Crystal	Space group	Case	Method	Remark	Result
Nb2Al3Pt3	Pmmn, #59	-	PBEsol	-	cell volume per atom 15.5 A^3/atom
Pb5Sn3Te8	Cmmm, #65	V(Pb)⁰ defect (site 1 of 3), 32-atom simulation cell	optB86b-vdW	-	computed HOMO-LUMO gap 0.000 eV
Mg3PtPd	-	(001) film, about 9 Å thick ({110} on the underlying tetragonal axes)	HSE12s	-	DOS near EF (about ±0.2 eV) 0.312 states/eV per atom
Cs2K2HgSb2	R-3m	-	HISS	-	computed minimum direct band gap 1.583 eV; hole effective mass (harmonic mean over directions) 1.198 m_0
BeCd4Te5(1 0 0) surface	Imm2, #44	d_slab = 8.9 Å	mBEEF	-	VBM depth below vacuum 5.73 eV
CsVS2(0 0 1) surface	C2/c, #15	d_slab = 10.3 Å	MS1	-	conduction band minimum below the vacuum level 3.30 eV
NpOI	P4/nmm, #129	nanosheet, number of layers: 3	rVV10	-	cleavage energy Ecl 0.36 J/m^2
Pt8Au	I4/mmm, #139	V(Pt)⁰ defect (next to 1 Au and 11 Pt), 27-atom host supercell, Pt-rich regime	PBEsol	-	defect formation enthalpy ΔHf 1.04 eV
Ca4ZnO5(1 0 0) surface	I4, #79	d_slab = 11.0 Å	r²SCAN	-	computed minimum direct band gap 3.018 eV
GdPtP	P-6m2	(11-20) surface, 10.3 Å film	HSE06	doubtful: it includes the strain energy of another functional's geometry	surface energy γ 1.49 J/m^2
NbW3S3Se5	P3m1, #156	N(S) defect (site 1 of 3), 1 in every 9 substituted	HSE06+D3(BJ)	-	substitutional energy 2.46 eV
Nb2Ir2GaSb	I-42d	-	MACE-MPA-0+D3(BJ) (machine-learned potential)	-	compression modulus 184 GPa
SrWGaO5(1 1 0) surface	C2/c, #15	d_slab = 10.3 Å	r²SCAN	-	nearest-neighbor distance averaged over all atoms 1.913 Å; film thickness measured between the outermost atomic centers 8.661 Å; shortest interatomic distance 1.779 Å
MgLa2Zn4In3	C222, #21	Ge(In) defect (4-fold site), 1 in every 9 substituted	HSE06	-	substitutional energy 0.09 eV
Pt3Ni	Pmmm	Co substituting for Ni, 1 in 8	PBEsol	-	DOS near EF (about ±0.4 eV) 1.514 states/eV per atom; near-EF spin polarization -20.44 %; total magnetization of the cell 11.38 μ_B; highest spin magnetic moment among all atomic sites 2.001 μ_B
Bi2OS2	Cmc2_1, #36	Sb(Bi) defect (3-fold site), 1 in every 12 substituted	MACE-MPA-0 (machine-learned potential)	doubtful: it relaxed to a cell whose proportions differ from the given one's by over 8%	substitutional energy 0.06 eV
In2Al4N3P3	P3m1	Fe substituting for Al (site 4 of 4), 1 in 12	mBEEF	doubtful: it includes the strain energy of another functional's geometry	substitutional energy 2.00 eV
CaMnAsH	P4/nmm	(100) surface, 5.7 Å film	LDA	-	DOS near EF (about ±0.2 eV) 0.452 states/eV per atom; near-EF spin polarization -25.25 %; highest spin magnetic moment among all atomic sites 3.241 μ_B
Rb2NiH4	-	(100) surface slab, about 9 Å thick, orientation given in the ordered crystal's axes, with chlorine in place of the outermost hydrogen	HLE16	-	VBM depth below vacuum 6.93 eV
Zr2TiS6	P-3m1, #164	V(S)⁰ defect (site 2 of 3), 36-atom simulation cell	DD-r²SCANH	doubtful: a hybrid seldom loses a moment, so this one has probably kept a false state from its start	computed widest band gap in the vicinity of the Fermi level 0.915 eV; computed HOMO-LUMO gap 0.000 eV; total magnetization of the cell 0.000 μ_B; highest spin magnetic moment among all atomic sites 0.039 μ_B
2H-BaNiO3	P6_3/mmc, #194	Si(O) defect, 1 in every 18 substituted	r²SCAN+rVV10	-	substitutional energy 1.42 eV
TiTaPtAl3	Amm2, #38	-	r²SCAN	-	unit-cell edge length a 3.884 Å; lattice parameter b 3.875 Å; unit-cell edge length c 12.43 Å
SrAu2Ga2Sn	-	(11-20) surface slab, approximately 9 Å thick	PBEsol	-	vacuum work function 3.84 eV
La8IrPt5	I-4, #82	-	r²SCAN	-	ΔHf -1.07 eV atom⁻¹